Ga0.76Zn0.24Ox glass by r²SCAN+rVV10 (remark: a learned potential made the glass) → Cahill–Pohl κ_min at 300 K 0.99 W m-1 K-1, Cahill-Pohl minimum thermal conductivity at high temperature 1.1 W m-1 K-1, longitudinal sound velocity 5.20 km/s, S-wave velocity 2.70 km/s
amorphous In55Zn39Ga6 oxide by r²SCAN+rVV10 (remark: a learned potential made the glass) → Cahill–Pohl κ_min at 300 K 0.90 W m-1 K-1, Cahill-Pohl minimum thermal conductivity at high temperature 1.0 W m-1 K-1, longitudinal sound velocity 4.97 km/s, S-wave velocity 2.47 km/s